Simulation summary

- one Ar atom on free-standing graphene with a divacancy whose 4 rim atoms are replaced by N: transition-state theory on RPBE-D3(0) on r2SCAN+rVV10 geometries (remark: not checked against measurements; rough, by a factor of ten or more; no tunnelling) log10 of the rate of crossing the barrier through the sheet in s⁻¹ (per opening, from the gas at 1 bar, 25 °C) -100.9, log10 of the rate of crossing the barrier through the sheet in s⁻¹ (per opening, from the gas at 1 bar, 400 °C) -41.5
- tetragonal (P42/nmc) Hf0.5Zr0.5O2 with Bi on 18.8% of the cation sites and compensating vacancies on 4.69% of the O sites, stress-free, one quasi-random Hf13Zr13Bi6O61 cell: HSE06 (remark: not checked against measurements; the tetragonal cell is distorted, and is tetragonal only on average) theoretical band gap (counting any defect levels) 4.71 eV
- alpha-Ta5Si3 in I4/mcm, r2SCAN structure: r2SCAN + Boltzmann transport with a constant mean free path (remark: this method missed its lab check) ordinary weak-field Hall coefficient at 295 K (negative if electron-like) (field along a) -4.27 ×10⁻¹⁰ m³/C, ordinary weak-field Hall coefficient at 295 K (negative if electron-like) (field along c) -5.46 ×10⁻¹⁰ m³/C, ordinary weak-field Hall coefficient at 295 K (negative if electron-like) (averaged over directions) -4.67 ×10⁻¹⁰ m³/C
- iPrOH adsorbed on bare Si(100), with buckled dimers (p(2×2)), molecular adsorption, coverage 0.85 nm⁻²: r2SCAN+rVV10 deformation energy of the surface 0.18 eV, deformation energy of the adsorbate 0.14 eV, interaction energy of the deformed adsorbate and surface -1.73 eV, nonlocal dispersion term of the adsorption energy -0.29 eV